Computed values

According to DFT-HSE06, oxygen-vacancy–fluorine complex near the interface of an amorphous Al2O3 film on amorphous SiO2 (depth in a-Al2O3 = 1.2 Å, relative to interface 1) (remark: one site in one model; not checked against measurements) has a fluorine binding energy with respect to interstitial F 5.1 Å into amorphous Al2O3 (positive = bound), Fermi level at the conduction-band minimum of amorphous Al2O3 of -1.79 eV.